DFT results

| crystal | case | theory | remark | a_iso(¹⁴N) [MHz] | nitrogen-14 anisotropic hyperfine parameter (A∥ − a)/2 [MHz] |
|---|---|---|---|---|---|
| aluminum nitride (AlN) | pair made of Al-site Zn and Al-site Zn, charge -1, spin 1/2, about Cs symmetry, nucleus: N with 4 Al at 1.88 to 1.90 Å, 2.95 Å from the atom with the most spin, mean of 2 alike | r2SCAN on HSE06 geometries | in a test radical the isotropic part was over 25% off the all-electron value | 1.19 | 1.10 |